Calculated properties

formula & space group & case & theory & remark & result \\
\hline
clean NiSi(010) (Pnma setting, b the shortest axis) & - & Cl atom (bonded to Al, and to Si of the surface) of intact adsorbed AlCl3, coverage 0.89 per nm² & r2SCAN on r2SCAN+rVV10 geometries & the thin slab distorts; the surface is metastable, as it has a lower form & Bader charge of Cl (ground state) -0.80 e; Bader charge of Cl (with the core hole, counting its charge) -0.13 e; adsorbate's gain of Bader electrons with the core hole (which overstates the charge transfer) 0.45 \\
bare Ir(111) & - & Cl atom (bonded to 3 Ir of the surface) of reacted SiCl2 (split into ClSi (on Ir) and Cl (on Ir)), coverage 0.98 per nm² & r2SCAN on r2SCAN+rVV10 geometries & other products may be lower & Bader charge of Cl (ground state) -0.35 e; Bader charge of Cl (with the core hole, counting its charge) 0.01 e; adsorbate's gain of Bader electrons with the core hole (which overstates the charge transfer) 0.66 \\
β-Si3N4(0001) with 6.0 Cl and 6.0 NH per nm² & - & surface Cl atom (bonded to Si; level with the surface's top heavy atom; one of 9 alike) & r2SCAN on r2SCAN+rVV10 geometries & - & Bader charge of Cl (ground state) -0.76 e; Bader charge of Cl (with the core hole, counting its charge) 0.01 e \\
bare amorphous InGaZnO$_4$ substrate & - & Cl atom (in Cl5Si2; bonded to Si, and to Zn of the surface) of reacted Si2Cl6 (split into Cl5Si2 (on O and Zn) and Cl (on Ga)), coverage 0.86 per nm² & r2SCAN on r2SCAN+rVV10 geometries & one small patch, and a learned potential made the glass; other products may be lower & Bader charge of Cl (ground state) -0.71 e; Bader charge of Cl (with the core hole, counting its charge) -0.02 e; adsorbate's gain of Bader electrons with the core hole (which overstates the charge transfer) 0.15 \\
uncovered (0001) face of ruthenium & - & Cl atom (bonded to 3 Ru of the surface; one of 2 alike) of the adsorbed product of the step TiCl3* → TiCl2* + Cl* (earlier: TiCl4 dissociates at its bond to Cl), coverage 0.99 per nm² & r2SCAN on r2SCAN+rVV10 geometries & the product may have lower forms & Bader charge of Cl (ground state) -0.47 e; Bader charge of Cl (with the core hole, counting its charge) -0.03 e; adsorbate's gain of Bader electrons with the core hole (which overstates the charge transfer) 0.62 \\
uncovered (0001) face of cobalt & - & Cl atom (in Cl3MoO; bonded to Mo, and to 2 Co of the surface) of the adsorbed product of the step MoOCl4 → MoOCl3* + Cl*, coverage 1.19 per nm² & r2SCAN on r2SCAN+rVV10 geometries & the product may have lower forms & Bader charge of Cl (ground state) -0.58 e; Bader charge of Cl (with the core hole, counting its charge) -0.05 e; adsorbate's gain of Bader electrons with the core hole (which overstates the charge transfer) 0.62 \\
α-cristobalite SiO$_2$ (101) with silanol number α$_{OH}$ = 4.9 nm⁻² (single silanols) & - & Cl atom (in Cl4Mo; bonded to Mo; accepting 2 H bonds from O; one of 2 alike) of the adsorbed product of the step O-H* + MoCl5 → O-MoCl4* + HCl, coverage 0.61 per nm² & r2SCAN on r2SCAN+rVV10 geometries & the product may have lower forms & Bader charge of Cl (ground state) -0.55 e; Bader charge of Cl (with the core hole, counting its charge) 0.07 e; adsorbate's gain of Bader electrons with the core hole (which overstates the charge transfer) 0.17; range of the initial-state Cl 2p3/2 shifts over the like atoms (highest less lowest) 0.12 eV \\
pristine p(2×2)-reconstructed Si(100) with buckled dimers & - & Cl atom (bonded to Si of the surface; one of 3 alike) of reacted PCl3 (split into P (on Si) and 3 × Cl (on Si)), coverage 0.85 per nm² & r2SCAN on r2SCAN+rVV10 geometries & other products may be lower & Bader charge of Cl (ground state) -0.75 e; Bader charge of Cl (with the core hole, counting its charge) -0.02 e; adsorbate's gain of Bader electrons with the core hole (which overstates the charge transfer) 0.25; range of the initial-state Cl 2p3/2 shifts over the like atoms (highest less lowest) 0.12 eV \\
hydroxylated (0001) slab of wurtzite ZnO (bridging OH: 5.6 nm⁻²) & - & Cl atom (in Cl3Hf; bonded to Hf, and to Zn of the surface; one of 2 alike) of the adsorbed product of the step O-H* + HfCl4 → O-HfCl3* + HCl, coverage 0.92 per nm² & r2SCAN on r2SCAN+rVV10 geometries & the slab has an unscreened polarization field; the product may have lower forms & Bader charge of Cl (ground state) -0.67 e; Bader charge of Cl (with the core hole, counting its charge) 0.04 e; adsorbate's gain of Bader electrons with the core hole (which overstates the charge transfer) 0.22; range of the initial-state Cl 2p3/2 shifts over the like atoms (highest less lowest) 0.08 eV \\
uncovered (111) face of rhodium & - & Cl atom (in AlCl2; bonded to Al, and to Rh of the surface) of reacted AlCl3 (split into AlCl2 (on Rh) and Cl (on Rh)), coverage 1.01 per nm² & r2SCAN on r2SCAN+rVV10 geometries & other products may be lower & Bader charge of Cl (ground state) -0.67 e; Bader charge of Cl (with the core hole, counting its charge) -0.09 e; adsorbate's gain of Bader electrons with the core hole (which overstates the charge transfer) 0.56 \\
uncovered (111) face of copper & - & Cl atom (in Cl2Mo; bonded to Mo, and to Cu of the surface; one of 2 alike) of the adsorbed product of the step MoCl3* → MoCl2* + Cl* (earlier: MoCl5 dissociates at its bond to Cl, then the fragment gives Cl to the face), coverage 1.14 per nm² & r2SCAN on r2SCAN+rVV10 geometries & the product may have lower forms & Bader charge of Cl (ground state) -0.58 e; Bader charge of Cl (with the core hole, counting its charge) -0.03 e; adsorbate's gain of Bader electrons with the core hole (which overstates the charge transfer) 0.73 \\
hydrogen-passivated Si$_{0.5}$Ge$_{0.5}$(100)-2×1 surface (one H on each dimer atom) & - & Cl atom (bonded to Hf; one of 4 alike) of intact adsorbed HfCl4, coverage 0.82 per nm² & r2SCAN on r2SCAN+rVV10 geometries & one random arrangement of the alloy & Bader charge of Cl (ground state) -0.58 e; Bader charge of Cl (with the core hole, counting its charge) 0.11 e; adsorbate's gain of Bader electrons with the core hole (which overstates the charge transfer) 0.18; range of the initial-state Cl 2p3/2 shifts over the like atoms (highest less lowest) 0.17 eV \\
hydroxylated monoclinic HfO2(-111), with 2.3 terminal OH and 2.3 bridging OH per nm² & - & Cl atom (bonded to Hf of the surface; accepting an H bond from O) of reacted Si(nPr)Cl3 (split into C3H7Cl2Si (on Hf and O) and Cl (on Hf)), coverage 0.76 per nm² & r2SCAN on r2SCAN+rVV10 geometries & other products may be lower & Bader charge of Cl (ground state) -0.69 e; Bader charge of Cl (with the core hole, counting its charge) 0.04 e; adsorbate's gain of Bader electrons with the core hole (which overstates the charge transfer) 0.22 \\
Mo(110) with half a monolayer of O adsorbed at three-fold hollows in a (2×1) pattern & - & Cl atom (in AlCl2; bonded to Al; Cl-Al 2.08 Å) of reacted AlCl3 (split into AlCl2 (on O) and Cl (on Mo)), coverage 0.89 per nm² & r2SCAN on r2SCAN+rVV10 geometries & other products may be lower & Bader charge of Cl (ground state) -0.80 e; Bader charge of Cl (with the core hole, counting its charge) 0.01 e; adsorbate's gain of Bader electrons with the core hole (which overstates the charge transfer) 0.29 \\
uncovered (110) face of tungsten & - & Cl atom (bonded to 3 W of the surface; one of 2 alike) of the adsorbed product of the step MoO2Cl* → MoO2* + Cl* (earlier: MoO2Cl2 dissociates at its bond to Cl), coverage 0.88 per nm² & r2SCAN on r2SCAN+rVV10 geometries & the product may have lower forms & Bader charge of Cl (ground state) -0.62 e; Bader charge of Cl (with the core hole, counting its charge) -0.11 e; adsorbate's gain of Bader electrons with the core hole (which overstates the charge transfer) 0.54; range of the initial-state Cl 2p3/2 shifts over the like atoms (highest less lowest) 0.09 eV \\
palladium & Fm$\bar{3}$m & Cl bound to a monovacancy, Cl next to 12 Pd & r2SCAN & run without spin, though r2SCAN would give the crystal moments & Bader charge of Cl -0.37 e; Bader volume of Cl 15.4 Å³ \\